Crystal & Symmetry & Case & Method & Remark & Substitution energy E_sub [eV] \\
\hline
Sc₄PtPd₂Zn & R3̄m & Lu_{Sc} (14-fold site), 1 in 16 & PBEsol & - & 0.0 \\
Pd₅Sn₇ & I4mm & In_{Sn} (site 2 of 3), 1 in 21 & PBEsol & - & -0.1 \\
Ni₅InSe & P4/mmm & I_{Se}, 1 in 4 & PBEsol & - & 2.0 \\
Sc₉In₃N₂ & P3̄m1 & Zn_{In} (site 2 of 2), 1 in 6 & PET-OMat-S (machine-learned potential) & - & 0.7 \\
ZnO & F4̄3m & Co_{Zn}, 1 in 16 & r²SCAN & - & 1.1 \\
Pt₇Cu₅ & C2 & Ni_{Pt} (site 3 of 5), 1 in 21 & MACE-MPA-0 (machine-learned potential) & - & 0.1 \\
NbGe₂ & P3₂12 & vanadium substitutional on Nb, 1 in 9 & r²SCAN & - & 0.8 \\
ScZr₉In₂ & P4/mmm & Sn_{In}, 1 in 4 & HSE06 & - & -0.5 \\
YbAgBi & P6₃mc & As_{Bi}, 1 in 12 & MS-PBEl & doubtful: it includes the strain energy of another functional's geometry & -0.3 \\
NiAs-type SnCu & - & Mg_{Sn}, 1 in 16 & PBEsol & - & 0.0 \\
Al₂AsSb & C2/m & Si_{Sb}, 1 in 18 & LDA & doubtful: it includes the strain energy of another functional's geometry & 0.6 \\
In₅GaAs₅Sb & Cm & Te_{As} (site 1 of 5), 1 in 15 & HSE06 & doubtful & 0.8 \\
Mo5RuPtAl & Pmm2 & Ag substituting for Pt, 1 in 4 & SCAN+rVV10 & doubtful: it includes the strain energy of another functional's geometry & 2.5 \\
rock-salt InP & Fm-3m & Ti substituting for In, 1 in 16 & HSE06 & - & -1.7 \\
AuSb₄Te₇ & P3̄m1 & Pb_{Sb} (site 2 of 2), 1 in 12 & optB88-vdW & doubtful: it includes the strain energy of another functional's geometry & -0.5 \\
NaAg₃S₂ & Fd3̄m & Au_{Ag}, 1 in 12 & MACE-MPA-0 (machine-learned potential) & - & 0.1 \\
BaIn₂S₂Se₂ & Cccm & As_{S}, 1 in 8 & r²SCAN+D3(BJ)-ATM & - & 2.4 \\
Ga6Al2As7Sb & Pmm2 & N substituting for As (site 3 of 4), 1 in 14 & mBEEF & doubtful: it includes the strain energy of another functional's geometry & 1.1 \\
Ta₃Zn₂N & P4₁32 & Hf_{Ta}, 1 in 12 & PET-OMAD-S (machine-learned potential) & - & -0.3 \\
Sc₃FeC₃ & Cmcm & Os_{Fe}, 1 in 4 & r²SCAN & - & -0.9 \\
Zr₃Ti₂S₁₀ & P1̄ & N_{S} (site 3 of 5), 1 in 20 & LDA & doubtful: it includes the strain energy of another functional's geometry & 0.7 \\
FeGaGe & Fddd & Sn_{Ge}, 1 in 12 & PBEsol & - & 0.4 \\
orthorhombic Cd₂SnO₄ & - & C_{O} (5-fold site), 1 in 16 & r²SCAN & - & 7.5 \\
Sc₆SbS₄ & P2₁/m & Pb_{Sb}, 1 in 4 & N12 & doubtful: it includes the strain energy of another functional's geometry & 1.3 \\